Simulation summary

r²SCAN gives the (001) surface of Mg2GeSi2O8 in C2/m (22.9 Å film) an ionization energy of 6.90 eV.
r²SCAN gives orthorhombic Ti6V6Mn2Cu in #69 a V/N of 14.1 Å³/atom.
PBEsol+DMFT gives tetragonal MoAl in #129 a maximum long-time d-shell magnetic moment in the paramagnetic phase of 0.065 Bohr magnetons, a largest instantaneous d-shell magnetic moment of 1.738 Bohr magnetons and a mass enhancement m*/m of 1.082.
r²SCAN predicts that a (010) slab of monoclinic AlNbO4 (aluminum orthoniobate) in #15 (10.1 Å thick) has a conduction band minimum below the vacuum level of 3.98 eV.
optB88-vdW gives padmaite (PdBiSe) a DOS within ~0.4 eV of E_F of 0.421 states/eV per atom.
SevenNet-l3i5 (machine-learned potential) predicts that tetragonal AuCuIn4 in #123 has a Hill shear modulus of 12.32 GPa, a Hill-averaged Young's modulus of 34.45 GPa, an elastic stiffness constant C11 of 72.62 GPa, an elastic stiffness constant C12 of 47.66 GPa, an elastic stiffness constant C13 of 47.65 GPa and an elastic stiffness constant C33 of 75.44 GPa.
MACE-MPA-0 (machine-learned potential) gives Hf5ZrO6 in P-6 a formation energy from the elements of -2.46 eV atom⁻¹.
r²SCAN gives tetragonal IrNi2 in #139 a cell parameter a of 2.630 Å and a c lattice constant of 10.24 Å.
r2SCAN+D3(BJ) predicts that the (100) surface of MgSc2Au2 in P4/mbm (7.6 Å film) has a surface energy per unit area of 1.81 J m-2.
r²SCAN gives Zn2MnPN4 in Fmm2 a maximum local spin moment of 3.469 Bohr magnetons.
GW (G₀W₀@r2SCAN) gives an isolated sheet of orthorhombic ZrSnS4 in #26 (1-layer-thick film) a theoretical E_g of 1.95 eV.
HSE predicts that the neutral point defect Va(Rh) (site 3 of 3) in orthorhombic Sc6Rh5Ge in #71 (24-atom simulation cell, with respect to the elemental phases) (remark: doubtful: it includes the strain energy of another functional's geometry) has a formation enthalpy of 2.39 eV.